Simulation summary

formula	functional	result
S_Si in the film at the a-Ti₀.₅₀Si₀.₅₀/Si interface (sample 13, site 1, neighbors: 3 Ti, 3 Si)	r²SCAN	dopant-induced volume change -6.71 Å³; residual energy E_res after removing the dopant -9e-05 eV; magnitude of the irreversible volume change left after dopant removal 0.044 Å³
oxygen on Ag(111) at +0.5% strain	BEEF-vdW (VASP, free layers: 3, k points: 16, layers: 7)	E_ad of O at 1/4 ML coverage -0.45 eV; work-function change Δφ at 1/4 monolayer 1.22 eV
O adlayer on a monolayer Ir film on the Au(111) substrate	the mean of r2SCAN and BEEF-vdW	E_ad of O at 1/4 ML coverage -3.06 eV; energy of interchanging the first and second layers of the O-covered surface 0.78 eV atom⁻¹
Σ19(116) GB in Mo	LDA (CP2K, unrelaxed, basis: double-ζ polarised, mesh ang: 24, reach ang: 12, transmission mesh ang: 130)	area-specific resistance 0.85 fΩ m²
a Σ13(320) grain boundary in Mo with C for its roomy atom	LDA (SIESTA, on a learned potential's structure, basis: double-ζ polarised, mesh ang: 30, reach ang: 12, transmission mesh ang: 130)	area-specific resistance 0.785 fΩ m²
titanium (0001) surface with adsorbed O from an O₂ exposure of 300 × 10⁻⁶ Torr·s at 600 K	kinetic Monte Carlo on BEEF-vdW (VASP)	coverage of adsorbed oxygen 1 ML
oxygen adsorbed on +2%-strained Ir(111) with a subsurface Ru layer	r2SCAN (VASP, spin orbit: False)	E_ad of O at 1/4 ML coverage -1.41 eV; vertical vibrational frequency of oxygen at a coverage of 1/4 monolayer 462 1/cm
a Σ17(223) grain boundary in Cu with S for its roomy atom	r²SCAN	segregation energy normalised per defect -0.27 eV; grain boundary energy per unit area 0.55 J/m2; excess free volume 0.782 Å; area-specific resistance 0.51 fΩ m²
S migration along the Si⁰–Si²⁺–O path at the Si(001)/SiO₂ interface (model B, entry 45, Si–Si bond length 2.33 Å, Si–O–Si bond angle 149°)	r2SCAN (VASP, on a learned potential's structure, mesh: 4)	E_m 2.78 eV
Si hopping along Si⁰-Ge(for Si³⁺)-O at a Si(001)/SiO2 interface, model A (entry 1: Si-Si 2.39 Å, Si-O-Si 118°)	HSE06	formation energy with respect to the atom in crystalline silicon 3.58 eV; final-state energy relative to the initial state of the hop -0.330 eV; E_m 1.22 eV
Si migration along O-Si⁴⁺-O at the Si(001)/SiO₂ interface (model A, around site 16, Si-O-Si angles 140° and 162°)	r2SCAN (CP2K, on a learned potential's structure, basis: DZVP)	final-state energy relative to the initial state of the hop 1.23 eV
Si⁰–Si²⁺–O diffusion pathway for hydrogen in the +1 charge state at the interface between (001) silicon and SiO₂ (model A, entry 20: Si–Si = 2.36 Å, Si–O–Si = 139°)	PET-MAD (a learned potential)	final-state energy relative to the initial state of the hop -0.03 eV; E_m 1.62 eV
As for Si in plane 3 (site 4, with 4 Si as neighbours) at a contact of amorphous Ti0.50Si0.50 on Si, sample 15	HSE06 + SOC	E_seg (bulk → site) -0.64 eV; change in n-type Schottky barrier height -0.544 eV
Ru(112̄3) GB with S_i at site 2	HSE06 (our DFT code, on a learned potential's structure, coarse mesh)	segregation energy normalised per defect -2.58 eV
HCOF exchanging with (HO)3Si-OH	CCSD(T) at the basis limit	activation energy barrier 1.214 eV
P diffusion via the Ge-O-Si³⁺ path (Ge on one Si³⁺ site) at the SiO₂/Si(111) interface (model A, across 36, ∠Si-O-Si = 152°)	HSE06 (CP2K, on relaxed structures, arrangements: 3, mesh: 1, spin orbit: False)	formation energy with respect to the atom in crystalline silicon 2.06 eV